{"compound": "unsupported (101) nanosheet comprising 6 cationic layers of t-ZrO2 (P42/nmc)", "system": "indexed on a 3.6 × 3.6 × 5.2 Å cell, bare, doped with 1 N for O and 1 F for O per 45 Å² cell, dopants in the middle layers", "method": "r2SCAN+rVV10", "remark": "not checked against measurements", "average number of cations bonded to N": 4, "⟨d_bond⟩ of N [angstrom]": 2.130, "average net Bader charge per N atom [e]": -1.66, "average number of cations bonded to F": 4, "⟨d_bond⟩ of F [angstrom]": 2.370, "average net Bader charge per F atom [e]": -0.82}